Computed values

According to LAK on r2SCAN geometries, a Zn atom (bonded to 4 O; to 5 O without the defect; 3.29 Å from the defect) at interstitial H (charge -1; as a hydroxyl; nearest metals Zn at 2.4 Å, Ga at 2.7 Å, In at 2.8 Å, In at 2.9 Å and Zn at 3.3 Å) in amorphous InGaZnO4 (remark: such values missed their lab check; a learned potential made the glass; metals trap two of the electrons, and in HSE06 such forms are almost never as stable as charge +1; includes a lasting rearrangement of the glass) has a ⁶⁷Zn NQCC (C_Q) of 43.4 MHz.
According to HSE06 on r2SCAN geometries, a Zn atom (bonded to 4 O; 3.73 Å from the defect) at an O vacancy (charge 0; the missing O was bonded to 1 In, 1 Ga and 1 Zn; nearest metals Zn at 1.5 Å, Ga at 1.7 Å, In at 2.1 Å, Ga at 2.9 Å and Zn at 3.5 Å) in amorphous In-Ga-Zn-O (In:Ga:Zn = 2:1:1) (remark: such values missed their lab check; a learned potential made the glass) has a ⁶⁷Zn NQCC (C_Q) of 28.2 MHz.
At the HSE06 on r2SCAN geometries level, a Zn atom (bonded to 4 O; 2.62 Å from the defect) at an O vacancy holding one H (charge -1; as H on metal; the missing O was bonded to 1 In, 1 Ga and 2 Zn; nearest metals Ga at 1.5 Å, Zn at 1.9 Å, Zn at 2.6 Å, In at 2.7 Å and Ga at 3.6 Å) in amorphous In-Ga-Zn-O (In:Ga:Zn = 1:3:2) (remark: such values missed their lab check; a learned potential made the glass; it may ionize in a larger cell; metals trap two of the electrons, and in HSE06 such forms are almost never as stable as charge +1) shows a ⁶⁷Zn NQCC (C_Q) of -34.0 MHz.
At the LAK on r2SCAN geometries level, a Zn atom (bonded to 3 O; to 4 O without the defect; 3.48 Å from the defect) at an O vacancy holding two H (charge 0; as two H on metals; the missing O was bonded to 3 In and 1 Zn; nearest metals In at 2.1 Å, Zn at 2.3 Å, In at 2.5 Å, In at 2.6 Å and Zn at 3.4 Å) in amorphous In-Ga-Zn-O (In:Ga:Zn = 1:1:2) (remark: such values missed their lab check; a learned potential made the glass; includes a lasting rearrangement of the glass) shows a ⁶⁷Zn NQCC (C_Q) of 62.8 MHz.
According to LAK on r2SCAN geometries, a Zn atom (bonded to 4 O; 2.52 Å from the defect) at interstitial H (charge -1; as a hydroxyl; nearest metals Zn at 2.5 Å, Zn at 2.5 Å, Zn at 2.6 Å, In at 2.6 Å and In at 2.6 Å) in amorphous In-Zn oxide (In:Zn = 1:1) (remark: such values missed their lab check; a learned potential made the glass; metals trap two of the electrons, and in HSE06 such forms are almost never as stable as charge +1) has a ⁶⁷Zn NQCC (C_Q) of 17.1 MHz.